DFT results

PET-OMAD-S (machine-learned potential) predicts that BaMg2S3 (space group Immm) has a bulk modulus K of 56 GPa.